a single W adatom at an A step (with a square microfacet) of Hf(0001) was studied in RPBE (remark: the adatom is metastable, as it's lower once it enters or rearranges the surface; the slab's magnetism may be an artefact), where its E_step − E_terrace (adatom at the lower step edge) equals -1.398 eV. Within DFT (PBEsol), a stepped W(110) surface with a single Sb adatom at a close-packed step is found to have an E_step − E_terrace (adatom at the lower step edge) of -0.390 eV. a stepped V(110) surface with a single W adatom at a close-packed step was studied in RPBE (remark: the adatom is metastable, as it's lower once it enters or rearranges the surface), where its E_step − E_terrace (adatom at the lower step edge) equals -0.991 eV. Within r2SCAN+rVV10, a single Sb atom adsorbed at the B step edge (triangular microfacet) of Cu(111) is found to have an E_step − E_terrace (adatom at the lower step edge) of -0.749 eV. Within RPBE, one Ir adatom at the A step of Al(111), the step with a square microfacet (remark: the adatom is metastable, as it's lower once it enters or rearranges the surface) is found to have an E_step − E_terrace (adatom at the lower step edge) of -1.354 eV. Within DFT (PBEsol), a stepped Ir(100) surface with a single Al adatom at a close-packed step is found to have an E_step − E_terrace (adatom at the lower step edge) of -0.254 eV.